TiSeTe in P-6m2 was studied in rev-vdW-DF2, where its formation energy equals -0.79 eV per atom.

PbGeI6 in P312 was studied in DFT (LDA) (remark: doubtful: it includes the strain energy of another functional's geometry), where its formation energy equals -0.64 eV per atom.

Within PET-OMAD-S (machine-learned potential), L10 PtPd is found to have a formation energy of -0.04 eV per atom.

Within SCAN, AuBiMo2O6 in Pmm2 (remark: doubtful: it includes the strain energy of another functional's geometry) is found to have a formation energy of -1.40 eV per atom.